Task: estimate the G0W0 from r2SCAN + r2SCAN relaxation energies result for Ir on Pb's site in tetragonal PbTiO3 (P4mm) (remark: spin-orbit coupling matters here, and is left out; less sure for a partly filled d or f shell; the host's gap is unsure; not converged with the cell's size; not checked against measurements).
Answer: ε(0/−) − Ev 1.49 eV

Q: What does RPBE//rev-vdW-DF2 give for C2H5(ads) → C2H4(ads) + H(ads) on HfN(100) with mixed Hf/N termination (remark: not checked against measurements)?
A: The reaction energy at infinite separation of the adsorbed species is 0.31 eV.